* reaction SiN(CH3)2* → N(CH3)2* + Si* on Si-terminated C54-TiSi2(111): rev-vdW-DF2 (remark: not checked against measurements; the surface itself rearranges) ΔE_rxn (species adsorbed separately) -0.15 eV
* hydrogenated amorphous carbon (a-C:H) with 36% H (modelled as C96H54), one NO molecule, at one cell's bottleneck, centred 1.7 Å from the nearest atom of the undisturbed glass, closest contact N to H 1.81 Å: transition-state theory on r²SCAN+rVV10 (remark: not checked against measurements; the glass is a bond-switching model; the search can miss sites where the gas takes an electron or reacts; uncertain by an order of magnitude or more; a real film may be far more permeable) common logarithm of that cell's permeation coefficient in mol/(m s Pa) for a dilute gas at 200 °C -23.3, common logarithm of that cell's permeation coefficient in mol/(m s Pa) for a dilute gas at 400 °C -20.8
* Ga2O3 [C2/m], β-gallia-type structure, axes b < c < a, β = 104°, in shear on (100) along [001], other stresses relaxed: r2SCAN meta-GGA true shear stress τ at γ = 1.4% 1.21 GPa, true shear stress τ at γ = 3.5% 2.99 GPa, true shear stress τ at γ = 7% 5.94 GPa, true shear stress τ at γ = 10.5% 8.95 GPa, true shear stress τ at γ = 14% 11.8 GPa, true shear stress τ at γ = 17.5% 14.5 GPa
* biaxially strained (−1.5%) clean Si(001)-(2×1), neutral Ge atom on Si's site, 2.29 nm² cell: RPBE//r²SCAN+rVV10 (remark: r2SCAN+rVV10 missed its lab check) layer-9-to-top-layer segregation energy, negative values favour segregation -0.45 eV, second-layer (first subsurface layer) segregation energy, referenced to the ninth layer, negative if favourable -0.04 eV, energy of the atom in the third layer between the dimer rows relative to the ninth layer -0.05 eV, ΔE_seg (L9 → L3, sub-dimer-row site), <0 favourable 0.02 eV, segregation energy from the ninth to the fourth atomic layer (between the dimer rows), negative if favourable -0.05 eV, E_seg(9→4), site below a dimer row, negative = favourable 0.02 eV
* Pca2₁ Hf0.5Zr0.5O2 with 6.25% Ge on the cation sites, clamped to the polar phase's (111) plane at 0% biaxial strain, in its own lowest orientation, one quasi-random Hf15Zr15Ge2O64 cell: DFT-LDA (remark: not checked against measurements) energy relative to the polar o-phase (Pca2_1) film 0.0 meV per formula unit
* an O vacancy with added H near the interface of amorphous Al2O3 on β-Ga2O3(-201), 1.1 Å into the amorphous Al2O3 from interface 1: TASK (remark: one site in one model; the passivant doesn't stay bonded at the defect; a nearby site is lower; a lower state of another sort isn't counted; the same calculation in HSE06 missed its lab check) (+3/+1) charge transition level above the VBM of β-Ga2O3 1.37 eV
* a-InGaZnO (In:Ga:Zn = 2:2:1), O atom (bonded to 2 In and 1 Zn; 3.84 Å from the defect) at interstitial H (charge -1; as a hydroxyl; nearest metals Zn at 2.4 Å, Zn at 2.5 Å, In at 2.8 Å, In at 2.9 Å and In at 2.9 Å): r2SCAN meta-GGA (remark: not checked against measurements; a learned potential made the glass; metals trap two of the electrons, and in HSE06 such forms are almost never as stable as charge +1; includes a lasting rearrangement of the glass; without the cell's charged background, about 0.2 eV higher per unit of positive charge; with the core hole its sign may differ) initial-state contribution to the O 1s binding energy shift from the average over O atoms in the defect-free film -0.70 eV, initial-state contribution to the O 1s binding energy shift, referenced to the same atom with no defect present -0.03 eV
* diamond (space group Fd-3m) doped with 1.56 at.% substitutional nitrogen on carbon sites (2.8×10²¹ atoms/cm³), periodic array of neutral dopants, at the undoped r2SCAN lattice, site symmetry 3m, no spin-orbit coupling: TASK on r²SCAN geometries (remark: not checked against measurements) doping-induced shift of the lowest sublevel of the split E_c (minority spin, ↓) -0.442 eV, spectral weight of the lowest level of the split conduction band edge (minority spin) 32 %, doping-induced energy shift of the second-lowest CBM sublevel, minority spin -0.084 eV, minority-spin spectral weight of the second-lowest CBM sublevel 48 %, shift on doping of the third-lowest level into which the conduction band edge splits (minority spin) 0.505 eV, spectral weight of the third-lowest level into which the conduction band edge splits (minority spin) 14 %
* chlorinated α-Al2O3(0001), with 5.1 terminal Cl and 5.1 bridging OH per nm², band of the bend of OH bonded to three Al (the higher in wavenumber of 2 such; 7 modes per cell), 1.4 nm² cell: DFT (PBEsol) (remark: not checked against measurements) infrared intensity per cell for polarization perpendicular to the surface 130 km/mol
* reaction Co(iPr-amd)* → Co(CH3CH(CH2)NC(CH3)NCH(CH3)CH3)* + H* on Al/Co-terminated CoAl(110), iPr-amd: N,N'-diisopropylacetamidinate: harmonic transition-state theory on RPBE//rev-vdW-DF2 (remark: the program warned about an electronic state) log10(k_f/s⁻¹) at 200 °C 12.3, log10(k_f/s⁻¹) at 300 °C 12.7, log10(k_f/s⁻¹) at 400 °C 13.0, log10 of the backward rate constant in site⁻¹ s⁻¹ at 300 °C and unit coverages 7.9
* a-InGaZnO (In:Ga:Zn = 5:1:3), O atom (bonded to 2 In, 1 Ga and 1 Zn; 2.83 Å from the defect) at an O vacancy holding two H (charge 0; as two H on metals; the missing O was bonded to 2 In and 1 Zn; nearest metals In at 2.1 Å, In at 2.1 Å, Zn at 2.2 Å, In at 3.2 Å and Zn at 3.2 Å): r2SCAN meta-GGA (remark: such values missed their lab check; a learned potential made the glass) electric quadrupole coupling constant C_Q of the O-17 nucleus 2.77 MHz, quadrupolar asymmetry parameter η_Q 0.39
* a-InGaZnO4, O atom (bonded to 2 In, 1 Ga and 1 Zn; 3.39 Å from the defect) (the lower in coupling of 2 such) at an O vacancy (charge 0; the missing O was bonded to 1 In, 1 Ga and 2 Zn; nearest metals In at 1.7 Å, Zn at 1.9 Å, Zn at 2.1 Å, Ga at 2.6 Å and In at 3.3 Å): HSE06 on r²SCAN geometries (remark: such values missed their lab check; a learned potential made the glass) electric quadrupole coupling constant C_Q of the O-17 nucleus -2.89 MHz